TM run on GaPdPt₂ [P4/mmm, no. 123] finished: density of states within about 0.2 eV of the Fermi level = 0.504 states/eV per atom, mean Fermi velocity = 6.473 10⁵ m/s
LC-ωPBE run on Ga4PAs2Sb [I-4] finished: elastic Debye temperature = 377.6 K
RPA@r2SCAN run on B₃GaTi₂ [Imm2, no. 44] (remark: doubtful: the cell and its end members may not have kept one structure) finished: energy of mixing from TiB2 and TiGa2 in the P6/mmm structure = 325.5 meV/atom
r2SCAN+D3(BJ)-ATM run on CsIrTe₂ [R3̄m, no. 166], uniaxial [0001] strain of +2.25% finished: volume = 31.0 Å³ per atom
PBE0 run on ferruccite (BF₄Na), pressure: 4.5 GPa finished: computed smallest direct gap = 12.01 eV
LDA run on IrNbPb [F4̄3m, no. 216] finished: volume = 20.1 Å³ per atom
r2SCAN+rVV10 run on SSn [P3m1, no. 156], biaxially strained by +1.5% in the (0001) plane, cell otherwise fixed finished: mean distance to the nearest neighbour = 2.632 Å, shortest distance from Sn to its first shell of neighbours = 2.632 Å, longest distance from Sn to its first shell of neighbours = 2.632 Å
MACE-MPA-0 (machine-learned potential) run on Fe₂Ir₃RhTa₂ [Fmmm, no. 69] finished: volume = 14.4 Å³ per atom